DFT results

transition-state theory on optB88-vdW//r²SCAN+rVV10 run on bare TiN(100), tricarbonyl(trimethylenemethane)ruthenium adsorbed on a full inhibitor layer of CF3C2H4SH (bound by CF3C2H4SH → C3H4SF3* + ½ H2; 5.6 per nm²), less one molecule per cell,, 1.78 nm² cell, gas at 10 Pa (remark: not checked against measurements; its electronic state is in doubt; with estimated vibrations) finished: log10(θ) at adsorption-desorption equilibrium for the intact molecule, 250 °C, reactions ignored = -7.0
transition-state theory on ωB97M-V//r²SCAN+rVV10 run on OH-terminated amorphous SiO2 (4.1 OH nm⁻²), bis(ethylcyclopentadienyl)ruthenium adsorbed on a full inhibitor layer of (dimethylamino)dimethyl(3,3,3-trifluoropropyl)silane (bound by SiMe2(C2H4CF3)(NMe2) + H* → SiC5H10F3* + C2H7N; 2.1 per nm²), less one molecule per cell,, cell footprint 1.45 nm², gas pressure set to 10 Pa (remark: not checked against measurements; one patch of a glass that a learned potential made; the slab has a lower form; with estimated vibrations) finished: log10(θ) at adsorption-desorption equilibrium for the intact molecule, 250 °C, reactions ignored = -2.8
transition-state theory on optB88-vdW//r²SCAN+rVV10 run on W(110) (clean surface), HfCl4 adsorbed on a full inhibitor layer of phenylphosphonic acid (bound by PhPO3H2 → PC6H6O3* + ½ H2; 2.0 per nm²), less one molecule per cell,, cell footprint 1.48 nm², gas pressure set to 10 Pa (remark: not checked against measurements; with estimated vibrations) finished: log10(θ) at adsorption-desorption equilibrium for the intact molecule, 250 °C, reactions ignored = 0.0
transition-state theory on optB88-vdW//r²SCAN+rVV10 run on OH-terminated amorphous Al2O3 (7.2 OH nm⁻²), MoOF4 adsorbed on a full inhibitor layer of acetylacetone (enol) (bound by Hacac + OH* → C5H7O2* + H2O; 3.6 per nm²), less one molecule per cell,, cell footprint 1.11 nm², gas pressure set to 10 Pa (remark: not checked against measurements; one patch of a glass that a learned potential made; the slab has a lower form; with estimated vibrations) finished: log10(θ) at adsorption-desorption equilibrium for the intact molecule, 400 °C, reactions ignored = -4.8
transition-state theory on HSE06-D3(BJ)//r²SCAN+rVV10 run on Si(100)-(2×1), with one H on each dimer atom, carrying the product of Si-H* + MoO2Cl2 → Si-MoO2Cl* + HCl (with one of its O inserted into a bond of the surface), H2 adsorbed, cell footprint 1.18 nm², gas pressure set to 10 Pa (remark: not checked against measurements; a structure isn't fully relaxed; the precursor's own reaction is doubtful) finished: log10(θ) at adsorption-desorption equilibrium for the intact molecule, 250 °C, reactions ignored = -8.6
transition-state theory on optB88-vdW//r²SCAN+rVV10 run on NH2/NH-terminated amorphous Si3N4 (4.3 NH2/nm², 4.3 NH/nm²), tricarbonyl(trimethylenemethane)ruthenium adsorbed on a full inhibitor layer of pinacolborane (bound by HBpin + H* → BC6H12O2* + H2; 1.7 per nm²), cell footprint 1.16 nm², gas pressure set to 10 Pa (remark: not checked against measurements; one patch of a glass that a learned potential made; the slab has a lower form; with estimated vibrations) finished: log10(θ) at adsorption-desorption equilibrium for the intact molecule, 250 °C, reactions ignored = -7.2
transition-state theory on rev-vdW-DF2//r²SCAN+rVV10 run on amorphous HfO2 bearing 6.7 fluorine atoms per square nanometer, HfCl4 adsorbed, cell footprint 1.19 nm², gas pressure set to 10 Pa (remark: not checked against measurements; includes a rearrangement of the surface; one patch of a glass that a learned potential made; the slab has a lower form) finished: log10(θ) at adsorption-desorption equilibrium for the intact molecule, 250 °C, reactions ignored = -1.0
transition-state theory on optB88-vdW//r²SCAN+rVV10 run on Ru(0001) (clean surface), bis(cyclopentadienyl)dimethylhafnium adsorbed on a full inhibitor layer of (dimethylamino)trimethylsilane (bound by SiMe3(NMe2) → SiC5H14N* + ½ H2; 1.9 per nm²), less one molecule per cell,, cell footprint 1.57 nm², gas pressure set to 10 Pa (remark: not checked against measurements; the inhibitors move aside, over an unknown barrier; with estimated vibrations) finished: log10(θ) at adsorption-desorption equilibrium for the intact molecule, 250 °C, reactions ignored = -4.0
transition-state theory on r²SCAN+rVV10 run on bare WC(0001), ending in W, tricarbonyl(2,3-dimethylbutadiene)ruthenium adsorbed, 0.88 nm² cell, gas at 10 Pa (remark: not checked against measurements) finished: log10(θ) at adsorption-desorption equilibrium for the intact molecule, 250 °C, reactions ignored = 0.0
transition-state theory on r²SCAN+rVV10 run on bare Cu(110), bis(ethylcyclopentadienyl)ruthenium adsorbed, 1.08 nm² cell, gas at 10 Pa (remark: crowded by its periodic images) finished: log10(θ) at adsorption-desorption equilibrium for the intact molecule, 250 °C, reactions ignored = -0.9
transition-state theory on rev-vdW-DF2//r²SCAN+rVV10 run on Cu2O(100) (5.6 bridging OH/nm², a model of copper's native oxide) after O-H* + MoF6 → O-MoF5* + HF, with its product in place, H2 adsorbed, cell footprint 1.43 nm², gas pressure set to 10 Pa (remark: not checked against measurements; the precursor's own reaction is doubtful) finished: log10(θ) at adsorption-desorption equilibrium for the intact molecule, 250 °C, reactions ignored = -7.8
transition-state theory on r²SCAN+rVV10 run on Co(0001) (clean surface), bis(ethylbenzene)molybdenum adsorbed, cell footprint 1.47 nm², gas pressure set to 10 Pa (remark: a structure isn't fully relaxed; the adsorbed molecule has a nearly broken bond) finished: log10(θ) at adsorption-desorption equilibrium for the intact molecule, 250 °C, reactions ignored = 0.0
transition-state theory on optB88-vdW//r²SCAN+rVV10 run on bare TiC(100), tetrakis(dimethylamido)hafnium adsorbed on a full inhibitor layer of butanethiol (bound by BuSH → C4H9S* + H*; 2.5 per nm²), less one molecule per cell,, 1.21 nm² cell, gas at 10 Pa (remark: not checked against measurements; crowded by its periodic images; with estimated vibrations) finished: log10(θ) at adsorption-desorption equilibrium for the intact molecule, 250 °C, reactions ignored = 0.0
transition-state theory on rev-vdW-DF2//r²SCAN+rVV10 run on (0001) surface of wurtzite CoO bearing 5.7 bridging OH groups per square nanometre, representing cobalt native oxide, tricarbonyl(trimethylenemethane)ruthenium adsorbed on a full inhibitor layer of 3-hexyne (bound by hexyne + H* → C6H11*; 2.8 per nm²), less one molecule per cell,, cell footprint 1.40 nm², gas pressure set to 10 Pa (remark: not checked against measurements; this method nearly closes the oxide's gap; with estimated vibrations) finished: log10(θ) at adsorption-desorption equilibrium for the intact molecule, 250 °C, reactions ignored = -9.9
transition-state theory on rev-vdW-DF2//r²SCAN+rVV10 run on (110)-oriented Mo with a (2×1) superstructure of O in threefold hollows (one O per two surface Mo atoms), MoO2Cl2 adsorbed, cell footprint 1.12 nm², gas pressure set to 10 Pa (remark: not checked against measurements; a bond of the adsorbed molecule is much longer than in the gas) finished: log10(θ) at adsorption-desorption equilibrium for the intact molecule, 250 °C, reactions ignored = 0.0